First-principles data

Compound & Space group & Case & Theory & First inflection of the F K edge with a whole hole [eV] & First peak of the F K edge with a whole hole [eV] & Cross-section at the first peak of the F K edge with a whole hole [Mb] & Tallest peak of the F K edge with a whole hole [eV] \\
\hline
Sr3AlO4F & I4/mcm & element: F, hole: whole & r2SCAN, with a whole hole & 689.2 & 689.8 & 1.011 & 689.8 \\
NaBiPd2F8 & I422 & element: F, hole: whole & r2SCAN, with a whole hole & 683.6 & 684.0 & 0.329 & 691.7 \\
potassium tetrafluoropalladate(II) (K$_{2}$PdF$_{4}$) & C2/m & element: F, hole: whole & r2SCAN, with a whole hole & 683.7 & 684.1 & 0.379 & 691.0 \\